| Compound | Symmetry | System | Theory | Remark | Result |
|---|---|---|---|---|---|
| NaHgPO4 | Cmcm, #63 | As_O center (site 2 of 2), 1 in 16 | HSE06 | doubtful: it includes the strain energy of another functional's geometry | substitution energy 5.05 eV |
| (101)-oriented Y5PtAu4 surface | P4/mmm, #123 | 13.9 Å film | r2SCAN | - | surface energy 1.29 J/m2 |